compound	space group	method	remark	bulk modulus [GPa]
FeCoPt₂	Cm, monoclinic	SevenNet-l3i5 (machine-learned potential)	-	267
CoNi₅	P4/mmm, tetragonal	DFT (PBEsol)	-	234
PdNi₃	C2/m, monoclinic	DFT (r2SCAN)	-	192
Co₃PtAl₄	Im3̄m, cubic	DFT (PBEsol)	-	191
HgZn₂S₃	Fdd2, orthorhombic	DFT (PBEsol)	-	72
ZrTiAg	P4/nmm, tetragonal	DFT (PBEsol)	-	119
BaAg₅Ga₂	Immm, orthorhombic	PET-OMAD-S (machine-learned potential)	-	66
NaRhF6	Fm-3m	SevenNet-l3i5 (machine-learned potential)	-	22
BaCu₄P₂	C2/m, monoclinic	PET-OMat-S (machine-learned potential)	-	69
Sn₃SiO₈	Immm, orthorhombic	DFT (PBEsol)	-	205
Rb₂CdNiF₆	Fm3̄m, cubic	MACE-MPA-0 (machine-learned potential)	not the ground state	55
Al3GaSb3As	R3m	PET-MAD-S 1.6 (machine-learned potential)	-	54
TaNbRu	Fmm2	MACE-MPA-0 (machine-learned potential)	-	248
La₄Zn₃Ga	R3̄m, rhombohedral	DFT (r2SCAN)	-	50
Cr₂NbMoN₄	P3m1, trigonal	DFT (r2SCAN)	-	350
BaLa₂Co	P3̄m1, trigonal	MACE-MPA-0 (machine-learned potential)	-	20
Sr₆LiMgIn₄	C2/m, monoclinic	MACE-MPA-0 (machine-learned potential)	-	24
La₂Pd₆Al	R3̄m, rhombohedral	PET-OMat-S (machine-learned potential)	-	104
TiCoAgAl	P4mm, tetragonal	DFT (PBEsol)	-	145
LiSiGeAs3	Cc	PET-MAD-S 1.6 (machine-learned potential)	-	49
Y₂NiZn	Fm3̄m, cubic	hybrid DFT (HSE06)	-	73
Ca₂YZn₃	P4/mmm, tetragonal	DFT (PBEsol)	-	45
CoNi₅Ga₂	I4/mmm, tetragonal	SevenNet-l3i5 (machine-learned potential)	-	190
Pd4As	P-421c	DFT (PBEsol)	-	179
Ba₂F₅	Ibam, orthorhombic	DFT (PBEsol)	-	62
TaAu₅	P6̄2m, hexagonal	PET-OMAD-S (machine-learned potential)	-	189
MgHg2Zn2Te5	Imm2	DFT (PBEsol)	-	44
SnGe3STe2Se	P1	DFT (PBEsol)	-	45
Mn2Ga2AlIn	Amm2	DFT (PBEsol)	-	102
CuInGa₃	P2₁/m, monoclinic	DFT (PBEsol)	-	69
ZrTi7Au2Ag2	I4mm	EAM (force field)	doubtful: it relaxed to a cell whose proportions differ from the given one's by over 8%	105
BaLaO₂I	I4mm, tetragonal	DFT (r2SCAN)	-	37